DFT results

## Hf2IrMn3 [R-3m]
DFT-r2SCAN results
modulus of rigidity: 89 GPa
E-modulus: 219 GPa

## GeMn3Ta2 [P6_3/mmc]
DFT-r2SCAN results
modulus of rigidity: 119 GPa
E-modulus: 292 GPa

## In2O7Ti2 [Fd-3m]
DFT-r2SCAN results
modulus of rigidity: 66 GPa
E-modulus: 180 GPa

## Al2GeRu3 [Cmmm]
DFT-r2SCAN results
modulus of rigidity: 120 GPa
E-modulus: 307 GPa

## DyAgTe2 [P-421m]
r²SCAN+rVV10 results
modulus of rigidity: 24 GPa
E-modulus: 61 GPa

## Y3ScO6 [Ia-3]
DFT-r2SCAN results
modulus of rigidity: 69 GPa
E-modulus: 181 GPa

## Mg14AlSb [P-6m2]
DFT-r2SCAN results
modulus of rigidity: 20 GPa
E-modulus: 52 GPa

## Zr3Zn3N [Fd-3m]
r²SCAN+rVV10 results
modulus of rigidity: 89 GPa
E-modulus: 222 GPa

## CaS4Y2 [Pnma]
DFT-r2SCAN results
modulus of rigidity: 29 GPa
E-modulus: 74 GPa

## Bi2SbTe3 [P-3m1]
r²SCAN+rVV10 results
modulus of rigidity: 20 GPa
E-modulus: 50 GPa

## Cu4Ga4La3 [Immm]
DFT-r2SCAN results
modulus of rigidity: 24 GPa
E-modulus: 66 GPa

## Ce2PbC2 [C2/c]
DFT-r2SCAN results
modulus of rigidity: 22 GPa
E-modulus: 59 GPa

## Fe3GaSi2 [P-3m1]
DFT-r2SCAN results
modulus of rigidity: 141 GPa
E-modulus: 356 GPa

## CSiTi2 MAX phase
DFT-PBEsol results
modulus of rigidity: 130 GPa
E-modulus: 313 GPa

## D019 Al3Y [P6_3/mmc]
DFT-r2SCAN results
modulus of rigidity: 45 GPa
E-modulus: 113 GPa

## O9Se3Sm2 [P-1]
DFT-r2SCAN results
modulus of rigidity: 26 GPa
E-modulus: 65 GPa

## InN2Zr4 [Cmcm]
DFT-r2SCAN results
modulus of rigidity: 91 GPa
E-modulus: 231 GPa

## Cu3Te12Y7 [P1]
r²SCAN+rVV10 results
modulus of rigidity: 23 GPa
E-modulus: 58 GPa

## Mg2PtY [Cmcm]
DFT-r2SCAN results
modulus of rigidity: 32 GPa
E-modulus: 84 GPa

## AlC2Ta3 MAX phase
DFT-r2SCAN results
modulus of rigidity: 170 GPa
E-modulus: 412 GPa

## Mg2Cd2Te3Se [P-4m2]
r²SCAN+rVV10 results
modulus of rigidity: 14 GPa
E-modulus: 38 GPa

## BiMnPd6 [P4/mmm]
r²SCAN+rVV10 results
modulus of rigidity: 49 GPa
E-modulus: 133 GPa

## Rb2TiSi6O15 [Cc]
DFT-r2SCAN results
modulus of rigidity: 40 GPa
E-modulus: 91 GPa

## BaInNbO6Sr [F-43m]
DFT-r2SCAN results
modulus of rigidity: 82 GPa
E-modulus: 211 GPa

## C2Nb3 [R-3m]
DFT-r2SCAN results
modulus of rigidity: 143 GPa
E-modulus: 360 GPa

## Hf4CuSi4 [C2/m]
DFT-r2SCAN results
modulus of rigidity: 105 GPa
E-modulus: 260 GPa

## HgMg2Se3 [Cc]
r²SCAN+rVV10 results
modulus of rigidity: 15 GPa
E-modulus: 42 GPa

## HfN6Ti5 [C2/m]
DFT-r2SCAN results
modulus of rigidity: 189 GPa
E-modulus: 464 GPa

## alpha-B2MnO4
r²SCAN+U results
modulus of rigidity: 102 GPa
E-modulus: 257 GPa

## AuBe2Ru [P4/mmm]
DFT-r2SCAN results
modulus of rigidity: 74 GPa
E-modulus: 195 GPa

## Dy2LiPd5 [I4/mmm]
DFT-r2SCAN results
modulus of rigidity: 58 GPa
E-modulus: 150 GPa

## Sn15Te16Ti [Im-3m]
r²SCAN+rVV10 results
modulus of rigidity: 24 GPa
E-modulus: 60 GPa